Simulation summary

[HISS] silicon dangling bond with C_2O back-bonds near the interface of a SiO2 layer on 3C-SiC(001), 0.8 Å into the 3C-SiC from interface 1, total charge 0, reaction: Si• + H2 → Si-H + H (remark: one path at one site in one model; may include a change elsewhere in the stack; the same calculation in HSE06 missed its lab check): energy of the transition state relative to the neutral dangling bond alone and H2 in the gas = 1.54 eV, reaction energy from separated reactants to separated products = 0.98 eV